First-principles data

1. PtNiS<sub>4</sub> in P2/m, nanosheet, 1 layer thick: LDA electron affinity 5.64 eV
2. MgCdZn<sub>2</sub>Se<sub>4</sub> in Cm, (010) facet, slab thickness = 10.3 Å: HSE06 electron affinity 3.63 eV